PBEsol run on Ga4AsP2Bi (space group No. 111) finished: energy of mixing from Ga4As3Bi and Ga4P3Bi in the P-43m structure = 2.735 meV/atom